DFT results

Ba3La4O9 [R-3] by DD-r²SCANH -> calculated bandgap energy 5.3 eV
CsGaH2 [Cmcm] by LAK (remark: doubtful: it includes the strain energy of another functional's geometry) -> formation enthalpy -0.4 eV/atom